Computed values

| crystal | space group | functional | bulk modulus B [GPa] |
|---|---|---|---|
| C1 N1 Nb2 Ta2 | No. 156 | PET-MAD-S 1.6 (machine-learned potential) | 228 |
| Cd2 Mg1 Sc3 Ta3 | No. 42 | PET-OMat-S (machine-learned potential) | 81 |
| Al1 B1 In1 Sb3 | No. 44 | PBEsol | 59 |
| Ag2 As2 Cs3 K1 | No. 6 | MACE-MPA-0 (machine-learned potential) | 15 |
| Hf1 S6 Ti1 W1 | No. 149 | PET-OMat-S (machine-learned potential) | 105 |
| Co1 Ir3 Pd2 Y8 | No. 6 | PET-OMat-S (machine-learned potential) | 87 |
| Ag1 Sc1 Te2 | No. 164 | r2SCAN | 56 |
| C1 Si9 Sn4 | No. 8 | PET-OMat-S (machine-learned potential) | 67 |
| C1 Ga1 Lu1 | No. 11 | r2SCAN | 116 |
| Al2 As2 Ga2 P1 Sb1 | No. 6 | GAM | 57 |
| Cd1 Se2 Te2 Zn3 | No. 160 | PET-OMat-S (machine-learned potential) | 44 |
| Se3 Sr1 | No. 113 | PET-OMat-S (machine-learned potential) | 33 |
| Al1 Ge2 La1 | No. 164 | SevenNet-0 (machine-learned potential) | 61 |
| In2 La4 O1 | No. 139 | SevenNet-0 (machine-learned potential) | 53 |
| BeAg2SnS4 | I-42m | PBEsol | 70 |
| Br4 Cs1 Cu2 Li1 | No. 23 | MACE-MPA-0+D3(BJ) (machine-learned potential) | 12 |
| Mo1 O6 Sc2 | No. 136 | MACE-MPA-0 (machine-learned potential) | 182 |
| Al3 Cu2 Sr4 | No. 12 | PET-OMat-S (machine-learned potential) | 27 |
| FrCs3H4O4 | P1 | r2SCAN | 21 |
| Ca1 Sn2 Sr1 Zn2 | No. 156 | PET-OMAD-S (machine-learned potential) | 45 |
| Sc1 Te4 Y1 | No. 15 | PET-MAD-S 1.6 (machine-learned potential) | 36 |
| Al1 Ir2 Ti1 Y1 | No. 119 | PBEsol | 155 |
| HfTe3Se | Ama2 | PBEsol | 30 |
| Al4 Ir5 Mo1 | No. 123 | PET-MAD-S 1.6 (machine-learned potential) | 220 |
| Al1 C2 Ti3 V1 Zn1 | No. 8 | MACE-MPA-0 (machine-learned potential) | 141 |
| PdAgF4 | P21/c | PBEsol | 70 |
| Al4 P1 Sb3 | No. 215 | HSE06 | 62 |
| Hf1 N4 Nb2 Zr1 | No. 156 | PBEsol | 302 |
| Al2 As4 In3 Sb1 | No. 44 | PET-OMAD-S (machine-learned potential) | 54 |
| Al1 Co1 Cu1 Ir1 | No. 216 | PBEsol | 215 |
| Rb2SiH5F | I4mm | PET-MAD-S 1.6+D3(BJ) (machine-learned potential) | 20 |
| Cu3 Pd3 Pt1 | No. 148 | EAM (force field) | 151 |